Computed values

rhombohedral SiGe in #160, Ga incorporated on the Si sublattice (Ga_Si) (next to 1 Ge and 3 Si), biaxial ε_∥ = +0.5% in (0001) ({111} in cubic indices), 1/16 substitution
functional: PBE
remark: doubtful: it includes the strain energy of another functional's geometry
substitutional energy: 0.37 eV